Simulation summary

r2SCAN+D3(BJ) predicts that ordered MoS0.25Se1.75 (Pm) ((001) in-plane biaxial strain of -1.5%) has a computed Eg (direct) of 1.241 eV.